Relaxed structures from a DFT study of interstitial H in amorphous In-Hf-Zn oxide (In:Hf:Zn = 3:1:2)

They can include metastable forms and reference structures, such as a clean host or a free molecule. Learned potentials proposed many of the starting structures, and made any amorphous part.

A periodic cell (HHf10In30O85Zn20, charge +1), relaxed in r2SCAN:
146
Lattice="12.2085 0 0 0 12.2085 0 0 0 12.2085" pbc="T T T"
O 10.275 1.175 0.136
O 5.678 6.242 0.105
O 5.378 11.146 0.169
O 11.97 11.221 0.345
H 5.78 10.255 0.431
O 7.168 1.842 0.498
Zn 9.013 5.597 0.569
O 6.703 9.039 0.616
O 0.442 8.333 0.725
O 4.161 1.151 0.877
Zn 3.782 3.021 1.04
Zn 7.549 12.206 1.011
O 1.252 5.634 1.123
O 2.822 11.194 1.06
Zn 0.718 3.693 1.19
O 5.455 3.804 1.517
O 9.402 9.056 1.52
In 2.353 9.227 1.552
O 0.531 1.313 1.714
O 7.956 4.602 1.926
In 11.202 10.017 1.941
Hf 6.025 5.708 2.06
Hf 4.679 11.854 2.125
Hf 10.641 1.204 2.156
O 10.243 6.149 2.178
O 11.316 3.351 2.282
In 0.03 6.899 2.425
O 4.48 9.565 2.399
Zn 1.6 12.105 2.354
O 2.454 3.368 2.522
O 6.681 11.291 2.457
Hf 6.919 2.835 2.578
O 7.174 7.28 2.618
O 8.829 1.95 2.659
Hf 6.577 9.288 2.746
Zn 2.534 5.397 2.767
O 4.215 6.28 2.824
Zn 9.782 4.397 2.936
O 0.863 10.428 2.886
O 10.141 11.6 2.899
O 5.525 1.358 3.149
O 1.943 7.958 3.235
In 9.211 7.623 3.295
O 3.234 0.086 3.484
O 11.225 8.428 3.553
Zn 3.474 2.083 3.656
O 0.783 5.358 3.749
O 6.159 4.622 3.858
In 0.461 3.099 3.957
In 3.895 8.004 4.027
O 8.214 9.37 4.02
O 11.175 1.525 4.229
O 5.689 8.902 4.583
O 7.271 2.623 4.728
In 0.736 9.364 4.676
O 9.515 4.067 4.818
In 9.471 10.758 4.846
In 9.211 1.906 4.92
O 1.637 1.51 5.03
Zn 4.595 4.382 5.023
In 6.028 1.086 5.302
O 8.436 6.76 5.342
O 4.216 2.437 5.415
In 7.548 4.8 5.527
O 2.623 10.046 5.542
O 11.478 10.842 5.543
Zn 12.154 0.536 5.55
In 2.955 12.095 5.566
O 8.268 0.116 5.691
Zn 7.203 8.303 5.658
In 0.854 5.748 5.807
O 2.865 4.87 5.876
O 0.341 3.633 5.952
O 3.906 7.385 5.992
O 0.602 7.857 6.064
O 4.962 11.66 6.099
Zn 10.571 3.898 6.492
O 9.184 9.16 6.51
O 5.55 5.154 6.565
In 2.338 2.914 6.783
In 4.293 9.398 6.807
O 11.173 5.665 6.892
O 10.007 2.007 6.952
In 9.772 7.17 7.062
O 6.289 1.681 7.429
O 7.936 3.952 7.449
O 6.312 8.824 7.391
O 0.242 0.458 7.463
Hf 3.715 6.097 7.519
Zn 11.278 10.87 7.529
O 2.902 0.918 7.553
In 8.312 0.944 7.881
O 1.58 6.079 7.919
In 5.865 3.664 8.013
Hf 0.892 8.126 8.043
In 8.132 9.912 8.085
In 4.936 0.216 8.156
O 3.092 8.124 8.216
O 0.768 10.161 8.218
O 3.737 3.901 8.353
O 9.653 11.39 8.399
O 1.002 3.177 8.548
O 11.176 7.941 8.533
O 3.557 10.812 8.492
In 11.373 1.943 8.598
Zn 0.038 5.045 8.621
O 6.911 11.543 8.563
O 8.795 6.489 8.82
Hf 1.673 11.942 8.793
O 10.678 3.875 9.092
O 5.136 6.314 9.066
Zn 6.294 7.844 9.164
In 8.601 4.48 9.365
O 9.056 1.52 9.797
O 11.848 0.317 9.948
O 7.699 9.066 9.946
Zn 10.297 7.088 10.049
In 3.175 9.15 10.025
In 2.39 3.311 10.097
O 6.554 3.771 10.052
O 1.182 8.183 10.176
O 5.15 0.531 10.271
O 2.13 1.139 10.395
O 5.171 9.111 10.4
In 6.395 10.875 10.493
O 11.969 5.925 10.625
O 1.974 10.786 10.617
In 9.882 11.857 10.566
O 2.726 5.427 10.699
In 4.918 5.114 10.767
O 10.305 9.733 10.888
Zn 11.215 4.143 11.032
In 0.147 9.717 11.186
Zn 5.818 2.17 11.274
O 4.111 3.234 11.328
O 9.317 4.177 11.438
In 3.483 12.168 11.501
O 0.583 3.122 11.558
Hf 1.467 6.641 11.553
O 9.158 7.1 11.625
Zn 8.783 2.316 11.653
O 8.165 11.22 11.679
In 0.32 0.977 11.817
Hf 8.629 8.979 11.897
O 3.106 8.064 12.084
Zn 5.116 8.076 12.12

A periodic cell (HHf10In30O85Zn20, charge +1), relaxed in HSE06:
146
Lattice="12.2085 0 0 0 12.2085 0 0 0 12.2085" pbc="T T T"
O 10.274 1.165 0.148
O 5.654 6.234 0.119
O 5.403 11.169 0.175
H 5.795 10.28 0.434
O 12.021 11.21 0.358
O 7.151 1.839 0.499
Zn 9.019 5.604 0.553
O 6.717 9.05 0.609
O 0.458 8.317 0.722
O 4.106 1.131 0.9
Zn 3.805 3.009 1.036
Zn 7.502 12.19 0.978
O 1.239 5.638 1.125
O 2.843 11.15 1.053
Zn 0.742 3.67 1.202
O 9.426 9.072 1.504
O 5.451 3.803 1.552
In 2.357 9.201 1.555
O 0.525 1.296 1.702
O 7.951 4.595 1.907
In 11.207 10.032 1.948
Hf 6.041 5.698 2.069
Hf 4.667 11.835 2.135
Hf 10.65 1.214 2.17
O 10.24 6.144 2.187
O 11.339 3.349 2.305
Zn 1.601 12.075 2.316
In 0.023 6.892 2.422
O 4.497 9.548 2.395
O 2.442 3.37 2.513
O 6.672 11.289 2.461
Hf 6.92 2.824 2.584
O 7.196 7.279 2.599
O 8.845 1.977 2.666
Hf 6.594 9.285 2.738
Zn 2.523 5.4 2.76
Zn 9.772 4.382 2.93
O 4.228 6.244 2.863
O 0.864 10.408 2.889
O 10.165 11.609 2.913
O 5.514 1.353 3.149
O 1.976 7.959 3.239
In 9.222 7.632 3.278
O 3.22 0.073 3.487
O 11.238 8.417 3.537
Zn 3.445 2.066 3.646
O 0.779 5.373 3.761
O 6.199 4.627 3.873
In 0.455 3.11 3.979
In 3.924 7.977 4.027
O 8.242 9.373 4.003
O 11.171 1.536 4.243
O 5.713 8.867 4.558
O 7.272 2.602 4.724
In 0.748 9.357 4.673
O 9.504 4.056 4.821
In 9.47 10.764 4.848
In 9.208 1.904 4.931
O 1.638 1.517 5.031
Zn 4.609 4.406 5.025
In 5.99 1.126 5.304
O 4.202 2.468 5.395
O 8.444 6.754 5.353
Zn 12.156 0.518 5.537
In 7.559 4.808 5.532
O 11.467 10.826 5.545
O 2.599 10.077 5.58
In 2.954 12.107 5.568
O 8.304 0.116 5.702
Zn 7.212 8.31 5.667
In 0.859 5.761 5.812
O 2.863 4.885 5.888
O 0.355 3.646 5.96
O 3.893 7.409 6.003
O 0.616 7.866 6.065
O 4.956 11.699 6.085
Zn 10.576 3.908 6.477
O 9.131 9.139 6.521
O 5.549 5.166 6.577
In 2.358 2.927 6.782
In 4.251 9.397 6.829
O 11.182 5.674 6.889
O 10.005 2.014 6.966
In 9.767 7.162 7.071
O 6.283 1.687 7.433
O 7.922 3.957 7.444
O 6.273 8.85 7.39
O 0.26 0.445 7.454
O 2.911 0.926 7.549
Hf 3.711 6.099 7.52
Zn 11.28 10.878 7.537
In 8.309 0.942 7.878
O 1.58 6.093 7.919
In 5.864 3.671 8.009
Hf 0.884 8.13 8.048
In 4.937 0.216 8.147
In 8.111 9.921 8.085
O 3.081 8.131 8.236
O 0.76 10.162 8.244
O 3.744 3.903 8.353
O 9.636 11.391 8.389
O 1.03 3.179 8.545
O 11.168 7.952 8.52
O 3.557 10.817 8.479
In 11.424 1.948 8.555
Zn 0.042 5.04 8.614
O 6.898 11.546 8.56
O 8.841 6.435 8.818
Hf 1.692 11.935 8.792
O 10.69 3.838 9.086
O 5.112 6.324 9.082
Zn 6.239 7.882 9.157
In 8.614 4.442 9.352
O 8.965 1.504 9.814
O 11.816 0.354 9.941
O 7.688 9.069 9.935
O 6.549 3.785 10.036
Zn 10.307 7.061 10.041
In 3.163 9.146 10.039
In 2.397 3.302 10.103
O 1.17 8.187 10.186
O 5.13 0.517 10.265
O 2.121 1.129 10.399
O 5.152 9.137 10.414
In 6.386 10.879 10.484
In 9.856 11.878 10.537
O 11.979 5.911 10.608
O 1.987 10.786 10.612
O 2.72 5.407 10.719
In 4.911 5.119 10.77
O 10.314 9.779 10.892
Zn 11.226 4.128 11.017
Zn 5.833 2.174 11.23
In 0.148 9.719 11.195
O 4.123 3.231 11.32
O 9.324 4.173 11.424
In 3.476 12.171 11.509
O 0.589 3.11 11.566
Hf 1.463 6.638 11.555
O 9.174 7.122 11.624
Zn 8.781 2.314 11.671
O 8.153 11.22 11.652
In 0.29 0.977 11.811
Hf 8.641 8.999 11.884
O 3.104 8.057 12.077
Zn 5.124 8.081 12.129

A periodic cell (HHf10In30O85Zn20, charge -1), relaxed in r2SCAN:
146
Lattice="12.2085 0 0 0 12.2085 0 0 0 12.2085" pbc="T T T"
O 10.343 1.155 0.101
O 5.645 6.343 0.157
Zn 5.147 8.238 0.156
O 7.191 1.988 0.315
O 5.612 11.668 0.297
O 0.013 11.211 0.374
Zn 9.014 5.636 0.496
O 6.909 9.165 0.714
Zn 7.501 0.062 0.849
O 0.441 8.295 0.755
O 3.221 1.164 0.869
Zn 3.85 2.936 0.985
O 3.087 10.888 1.036
O 1.278 5.642 1.121
Zn 0.808 3.659 1.171
O 5.41 3.889 1.411
O 9.591 9.005 1.484
In 2.414 9.013 1.577
O 7.866 4.683 1.729
O 0.463 1.226 1.77
In 11.352 9.988 1.922
Hf 4.592 12.028 1.994
Hf 10.638 1.2 2.149
Hf 6.057 5.68 2.058
O 11.407 3.357 2.241
O 10.202 6.094 2.19
O 4.579 8.656 2.152
Zn 1.674 12.013 2.153
H 8.044 12.194 2.278
Hf 6.935 2.793 2.404
In 12.188 6.85 2.417
O 2.342 3.366 2.541
O 5.263 1.608 2.602
O 8.998 2.343 2.555
O 7.165 7.251 2.731
Hf 6.504 9.25 2.745
Zn 2.449 5.345 2.823
Zn 9.743 4.28 2.855
O 1.031 10.312 2.85
O 10.367 11.559 2.947
O 4.265 5.803 3.228
In 9.217 7.646 3.237
O 5.923 11.154 3.239
O 2.001 7.792 3.288
O 3.186 0.088 3.458
Zn 3.481 2.107 3.581
O 11.249 8.418 3.596
O 6.41 4.409 3.813
O 0.683 5.356 3.762
In 0.469 3.051 3.927
O 8.212 9.423 3.936
In 3.977 7.708 4.06
O 11.078 1.545 4.25
O 7.134 1.965 4.36
O 5.654 8.801 4.63
In 0.833 9.328 4.678
O 9.377 4.033 4.806
In 9.633 10.631 4.797
In 6.402 0.167 4.901
In 9.117 1.9 4.908
Zn 4.587 4.418 4.879
O 1.554 1.468 5.028
O 4.047 2.576 5.335
O 8.478 6.835 5.332
Zn 12.12 0.505 5.505
In 7.544 4.953 5.509
In 2.983 12.155 5.516
O 2.571 10.123 5.64
O 11.569 10.784 5.571
Zn 7.224 8.36 5.68
O 8.388 12.118 5.698
In 0.822 5.755 5.803
O 0.303 3.627 5.922
O 2.808 4.97 5.919
O 3.845 7.424 6.069
O 0.594 7.858 6.092
O 4.974 11.539 6.111
Zn 10.539 3.888 6.419
O 5.535 5.19 6.462
O 9.149 9.164 6.508
In 2.351 2.939 6.692
In 4.283 9.415 6.793
O 9.963 1.983 6.923
O 11.15 5.652 6.867
In 9.796 7.192 7.059
O 7.94 3.99 7.347
O 0.264 0.442 7.439
O 6.362 1.659 7.4
O 6.312 8.844 7.43
O 2.955 0.921 7.487
Hf 3.675 6.096 7.553
Zn 11.316 10.886 7.551
In 8.305 0.93 7.901
In 5.867 3.632 7.865
O 1.558 6.108 7.98
In 4.996 0.232 8.088
Hf 0.895 8.14 8.066
In 8.142 9.912 8.136
O 3.777 3.925 8.3
O 3.082 8.141 8.263
O 0.767 10.164 8.294
O 9.675 11.395 8.392
In 11.421 1.937 8.534
O 1.05 3.181 8.497
O 11.163 7.971 8.53
O 3.608 10.821 8.493
Zn 0.05 5.018 8.592
O 6.928 11.53 8.63
Hf 1.747 11.944 8.748
O 8.843 6.45 8.795
O 10.711 3.847 9.044
O 5.12 6.374 9.095
Zn 6.261 7.899 9.238
In 8.628 4.44 9.292
O 9.09 1.579 9.763
O 11.892 0.358 9.95
O 6.584 3.843 9.922
In 2.468 3.281 10.034
Zn 10.317 7.053 10.035
O 7.701 9.031 9.974
In 3.201 9.116 10.071
O 5.143 0.579 10.198
O 1.156 8.166 10.187
O 2.177 1.132 10.274
In 9.933 11.918 10.53
O 11.972 5.9 10.592
O 5.162 9.206 10.599
O 2.046 10.798 10.601
In 6.376 10.916 10.62
O 2.744 5.373 10.678
In 4.958 5.165 10.802
O 10.384 9.825 10.906
Zn 5.938 2.239 11.034
Zn 11.269 4.107 10.999
O 4.21 3.22 11.248
In 0.213 9.733 11.169
O 9.38 4.21 11.378
In 3.528 12.16 11.437
O 0.65 3.114 11.53
Hf 1.483 6.594 11.53
Zn 8.884 2.351 11.643
O 9.195 7.153 11.598
O 8.228 11.251 11.563
In 0.413 0.994 11.826
Hf 8.704 9.053 11.907
O 3.06 7.961 12.002

A periodic cell (HHf10In30O85Zn20, charge -1), relaxed in HSE06:
146
Lattice="12.2085 0 0 0 12.2085 0 0 0 12.2085" pbc="T T T"
O 10.331 1.149 0.119
O 5.626 6.315 0.168
Zn 5.156 8.222 0.154
O 7.174 1.992 0.321
O 5.601 11.649 0.288
O 0.035 11.202 0.366
Zn 9.018 5.634 0.49
O 6.924 9.142 0.704
Zn 7.489 0.06 0.838
O 0.456 8.287 0.755
O 3.252 1.151 0.869
Zn 3.858 2.931 0.971
O 3.079 10.877 1.038
O 1.268 5.644 1.122
Zn 0.804 3.649 1.182
O 5.401 3.872 1.461
O 9.614 9.011 1.466
In 2.418 9.005 1.575
O 7.864 4.669 1.721
O 0.458 1.213 1.75
In 11.359 9.994 1.918
Hf 4.586 12.011 1.985
Hf 6.066 5.661 2.067
O 4.59 8.637 2.143
Zn 1.672 12.001 2.145
Hf 10.642 1.204 2.167
O 10.211 6.088 2.196
H 8.018 0.039 2.294
O 11.423 3.347 2.279
Hf 6.938 2.777 2.417
In 12.193 6.848 2.419
O 2.338 3.361 2.539
O 5.278 1.574 2.62
O 9.003 2.347 2.563
O 7.192 7.232 2.715
Hf 6.514 9.218 2.734
Zn 2.452 5.336 2.821
Zn 9.743 4.276 2.869
O 1.022 10.304 2.853
O 10.374 11.553 2.945
O 4.269 5.801 3.246
In 9.233 7.652 3.213
O 5.932 11.124 3.213
O 2.027 7.812 3.29
O 3.188 0.084 3.454
Zn 3.493 2.097 3.565
O 11.261 8.405 3.58
O 6.433 4.41 3.828
O 0.695 5.372 3.77
In 0.478 3.044 3.946
O 8.234 9.41 3.918
In 3.988 7.702 4.064
O 11.067 1.539 4.265
O 7.139 1.945 4.373
O 5.677 8.77 4.603
In 0.845 9.333 4.676
In 6.43 0.124 4.847
O 9.37 4.018 4.821
In 9.631 10.626 4.787
In 9.114 1.893 4.925
Zn 4.598 4.431 4.889
O 1.548 1.459 5.024
O 4.012 2.608 5.321
O 8.481 6.823 5.35
Zn 12.125 0.483 5.496
In 7.55 4.955 5.521
In 3.002 12.177 5.511
O 11.553 10.769 5.573
Zn 7.227 8.355 5.686
O 2.564 10.158 5.651
O 8.39 12.103 5.671
In 0.824 5.768 5.802
O 0.316 3.635 5.922
O 2.799 4.993 5.939
O 3.846 7.454 6.075
O 0.619 7.87 6.088
O 4.99 11.575 6.091
Zn 10.545 3.894 6.412
O 5.534 5.199 6.473
O 9.117 9.152 6.52
In 2.363 2.955 6.693
In 4.257 9.433 6.807
O 9.946 1.979 6.942
O 11.161 5.663 6.86
In 9.79 7.187 7.065
O 0.275 0.435 7.438
O 7.928 4.011 7.357
O 6.284 8.87 7.424
O 2.965 0.931 7.478
O 6.362 1.689 7.471
Hf 3.67 6.109 7.55
Zn 11.31 10.896 7.559
In 8.291 0.945 7.928
In 5.867 3.66 7.885
O 1.558 6.128 7.983
In 5.002 0.242 8.078
Hf 0.891 8.146 8.067
In 8.126 9.927 8.131
O 3.779 3.935 8.307
O 3.075 8.157 8.274
O 0.759 10.171 8.312
O 9.655 11.408 8.388
In 11.455 1.94 8.503
O 1.065 3.186 8.493
O 11.16 7.979 8.513
O 3.613 10.833 8.47
Zn 0.053 5.02 8.583
O 6.917 11.532 8.631
Hf 1.769 11.938 8.738
O 8.877 6.418 8.794
O 10.714 3.819 9.031
O 5.102 6.383 9.104
Zn 6.225 7.932 9.225
In 8.633 4.425 9.293
O 9.015 1.569 9.798
O 11.851 0.393 9.946
O 6.58 3.867 9.926
In 2.468 3.279 10.037
Zn 10.326 7.041 10.028
O 7.7 9.04 9.96
In 3.196 9.108 10.083
O 5.127 0.566 10.195
O 1.144 8.174 10.193
O 2.162 1.128 10.272
In 9.905 11.934 10.519
O 11.979 5.892 10.576
O 5.155 9.212 10.595
O 2.066 10.797 10.59
In 6.367 10.918 10.616
O 2.733 5.361 10.697
In 4.945 5.17 10.796
O 10.391 9.854 10.901
Zn 5.939 2.239 11.017
Zn 11.275 4.099 10.977
O 4.21 3.226 11.242
In 0.213 9.741 11.163
O 9.387 4.21 11.366
In 3.519 12.166 11.434
O 0.644 3.103 11.54
Hf 1.475 6.598 11.534
O 9.205 7.162 11.596
O 8.216 11.245 11.557
Zn 8.875 2.359 11.667
In 0.372 0.993 11.819
Hf 8.713 9.059 11.892
O 3.056 7.961 11.994

A periodic cell (HHf10In30O85Zn20, charge +1), relaxed in r2SCAN:
146
Lattice="12.2085 0 0 0 12.2085 0 0 0 12.2085" pbc="T T T"
O 10.27 1.207 0.096
O 5.632 6.322 0.138
O 5.417 11.456 0.178
O 11.976 11.254 0.347
O 7.11 1.875 0.473
Zn 8.997 5.615 0.543
O 6.819 8.88 0.623
O 0.388 8.348 0.722
Zn 7.297 12.17 0.885
O 3.719 1.183 1.033
Zn 3.746 3.059 1.018
H 7.08 7.992 0.961
O 2.828 11.081 1
O 1.234 5.655 1.114
Zn 0.732 3.699 1.183
O 5.402 3.835 1.517
O 9.442 9.041 1.452
In 2.305 9.175 1.562
O 0.508 1.306 1.706
O 7.904 4.63 1.883
In 11.206 10.033 1.943
Hf 10.628 1.204 2.128
Hf 5.96 5.705 2.085
Hf 4.632 11.805 2.051
O 11.308 3.357 2.247
O 10.198 6.143 2.156
Zn 1.628 12.091 2.262
In 12.189 6.893 2.407
O 4.469 9.503 2.392
Hf 6.897 2.83 2.534
O 6.648 11.28 2.496
O 8.841 2.024 2.621
O 2.387 3.412 2.557
O 7.135 7.32 2.571
Zn 2.489 5.429 2.807
Hf 6.516 9.343 2.847
Zn 9.743 4.361 2.889
O 4.182 6.294 2.894
O 0.861 10.43 2.886
O 10.134 11.607 2.901
O 5.495 1.355 3.054
O 1.903 7.932 3.248
In 9.193 7.638 3.256
O 3.216 0.01 3.479
O 11.196 8.43 3.549
Zn 3.443 2.018 3.562
O 0.718 5.381 3.751
In 0.463 3.093 3.92
O 6.156 4.629 3.857
O 8.213 9.366 4.024
In 3.84 8.046 4.075
O 11.157 1.535 4.205
O 7.246 2.595 4.675
O 5.662 8.948 4.65
In 0.713 9.353 4.671
O 9.477 4.065 4.786
In 9.47 10.765 4.846
In 9.19 1.897 4.89
O 1.63 1.483 5.008
Zn 4.57 4.389 5
In 5.974 1.091 5.241
O 4.187 2.443 5.332
O 8.422 6.764 5.317
Zn 12.154 0.522 5.501
In 7.533 4.793 5.51
O 2.659 9.963 5.504
O 11.474 10.837 5.54
In 2.942 12.035 5.537
O 8.267 0.111 5.681
Zn 7.217 8.309 5.674
In 0.825 5.744 5.807
O 0.326 3.625 5.922
O 2.846 4.881 5.87
O 3.938 7.366 6.013
O 0.557 7.856 6.07
O 4.963 11.657 6.072
Zn 10.556 3.892 6.431
O 5.545 5.141 6.549
O 9.173 9.18 6.535
In 2.339 2.896 6.725
In 4.331 9.362 6.845
O 9.996 2.015 6.934
O 11.126 5.649 6.89
In 9.749 7.178 7.034
O 0.244 0.449 7.428
O 6.274 1.685 7.375
O 7.929 3.934 7.428
O 6.36 8.761 7.411
O 2.898 0.906 7.507
Hf 3.708 6.086 7.531
Zn 11.255 10.902 7.531
In 8.281 0.967 7.862
O 1.557 6.08 7.906
In 5.85 3.657 7.995
Hf 0.869 8.126 8.045
In 4.932 0.215 8.123
In 8.097 9.948 8.105
O 3.062 8.105 8.219
O 0.739 10.159 8.209
O 3.731 3.896 8.324
O 3.55 10.794 8.435
O 9.623 11.439 8.391
In 11.416 1.971 8.525
O 1.015 3.191 8.511
O 11.141 7.878 8.527
Zn 0.032 5.041 8.611
O 6.875 11.547 8.612
O 8.61 6.511 8.776
Hf 1.682 11.946 8.764
Zn 6.711 7.516 9.022
O 10.675 3.873 9.092
O 5.178 6.319 9.053
In 8.598 4.425 9.342
O 8.927 1.581 9.8
O 11.823 0.382 9.924
O 6.55 3.817 10.03
Zn 10.296 7.024 10.025
O 7.692 9.034 9.95
In 3.162 9.163 10
In 2.41 3.311 10.065
O 5.104 0.638 10.191
O 1.155 8.193 10.171
O 2.128 1.149 10.354
O 5.102 9.205 10.508
In 9.854 11.963 10.541
O 11.948 5.908 10.604
O 1.981 10.819 10.578
In 6.323 10.874 10.559
O 2.719 5.441 10.659
In 4.911 5.172 10.783
O 10.377 9.819 10.786
Zn 11.213 4.117 11.033
Zn 5.851 2.223 11.153
In 0.197 9.766 11.192
O 4.128 3.266 11.315
O 9.31 4.195 11.422
In 3.514 0.018 11.503
O 0.606 3.141 11.544
Hf 1.452 6.637 11.537
O 9.169 7.119 11.577
Zn 8.751 2.344 11.689
O 8.171 11.201 11.653
In 0.337 1.004 11.797
Hf 8.794 9.061 11.77
O 3.034 8.025 12.09
Zn 5.019 8.163 12.127

A periodic cell (HHf10In30O85Zn20, charge +1), relaxed in HSE06:
146
Lattice="12.2085 0 0 0 12.2085 0 0 0 12.2085" pbc="T T T"
O 10.263 1.19 0.11
O 5.614 6.305 0.147
O 5.416 11.502 0.177
O 12.024 11.24 0.352
O 7.105 1.883 0.472
Zn 9.003 5.618 0.53
O 6.834 8.872 0.628
O 0.403 8.334 0.717
Zn 7.288 12.175 0.878
O 3.656 1.163 1.045
Zn 3.769 3.031 1.012
H 7.093 7.995 0.985
O 2.849 11.045 0.994
O 1.22 5.658 1.114
Zn 0.739 3.683 1.189
O 9.464 9.057 1.44
O 5.39 3.832 1.555
In 2.306 9.156 1.56
O 0.496 1.29 1.694
O 7.897 4.624 1.866
In 11.215 10.046 1.944
Hf 10.636 1.213 2.144
Hf 5.975 5.694 2.091
Hf 4.623 11.791 2.053
O 10.193 6.142 2.164
Zn 1.632 12.07 2.226
O 11.323 3.357 2.271
In 12.184 6.889 2.403
O 4.487 9.488 2.388
Hf 6.9 2.82 2.536
O 6.636 11.278 2.493
O 8.848 2.035 2.627
O 2.364 3.409 2.559
O 7.151 7.321 2.557
Zn 2.477 5.429 2.796
Hf 6.527 9.344 2.845
Zn 9.736 4.355 2.892
O 4.193 6.256 2.93
O 0.864 10.414 2.885
O 10.156 11.611 2.91
O 5.481 1.354 3.044
In 9.206 7.654 3.238
O 1.937 7.939 3.25
O 3.207 0.001 3.48
O 11.211 8.422 3.532
Zn 3.415 2.004 3.555
O 0.715 5.401 3.76
In 0.463 3.101 3.935
O 6.195 4.636 3.871
O 8.236 9.371 4.013
In 3.868 8.018 4.071
O 11.153 1.546 4.22
O 5.677 8.922 4.634
O 7.247 2.57 4.666
In 0.729 9.349 4.666
O 9.462 4.055 4.791
In 9.479 10.768 4.847
In 9.187 1.895 4.903
O 1.632 1.486 5.016
Zn 4.578 4.417 4.999
In 5.928 1.141 5.24
O 4.172 2.477 5.312
O 8.432 6.763 5.327
Zn 12.154 0.514 5.498
In 7.544 4.809 5.516
O 2.646 9.988 5.538
O 11.472 10.824 5.541
In 2.944 12.039 5.537
O 8.321 0.109 5.698
Zn 7.229 8.319 5.681
In 0.83 5.756 5.809
O 0.338 3.639 5.922
O 2.842 4.89 5.885
O 3.922 7.38 6.021
O 0.573 7.865 6.068
O 4.963 11.7 6.055
Zn 10.562 3.901 6.419
O 9.136 9.167 6.549
O 5.54 5.15 6.56
In 2.349 2.905 6.724
O 11.131 5.66 6.885
In 4.301 9.347 6.863
O 9.992 2.027 6.95
In 9.748 7.178 7.038
O 0.253 0.442 7.43
O 6.276 1.69 7.38
O 7.915 3.955 7.422
O 6.337 8.768 7.412
O 2.905 0.91 7.502
Hf 3.707 6.082 7.534
Zn 11.255 10.909 7.537
In 8.284 0.955 7.857
O 1.556 6.092 7.904
In 5.85 3.662 7.991
Hf 0.867 8.129 8.047
In 4.936 0.213 8.11
In 8.077 9.95 8.111
O 3.059 8.105 8.238
O 0.734 10.161 8.229
O 3.736 3.895 8.327
O 3.555 10.794 8.417
O 9.608 11.431 8.391
In 11.444 1.975 8.502
O 1.03 3.192 8.509
O 11.138 7.884 8.516
Zn 0.034 5.04 8.603
O 6.864 11.545 8.613
O 8.621 6.492 8.772
Hf 1.698 11.94 8.76
Zn 6.725 7.498 8.999
O 10.674 3.853 9.081
O 5.169 6.32 9.067
In 8.602 4.409 9.329
O 8.865 1.561 9.81
O 11.79 0.412 9.923
O 7.686 9.032 9.945
O 6.547 3.825 10.013
Zn 10.298 7.018 10.018
In 3.159 9.162 10.008
In 2.413 3.3 10.068
O 5.082 0.626 10.178
O 1.151 8.198 10.177
O 2.116 1.141 10.357
O 5.077 9.253 10.549
In 9.831 11.972 10.523
O 11.954 5.904 10.587
O 1.992 10.818 10.57
In 6.312 10.893 10.559
O 2.713 5.421 10.675
In 4.903 5.169 10.782
O 10.382 9.848 10.798
Zn 11.22 4.114 11.012
Zn 5.861 2.216 11.119
In 0.199 9.766 11.191
O 4.136 3.261 11.307
O 9.312 4.197 11.403
In 3.505 0.018 11.506
O 0.601 3.13 11.549
Hf 1.45 6.636 11.537
O 9.179 7.137 11.576
O 8.155 11.202 11.637
Zn 8.756 2.345 11.695
In 0.308 1.003 11.791
Hf 8.793 9.074 11.763
O 3.032 8.013 12.086
Zn 5.026 8.158 12.131
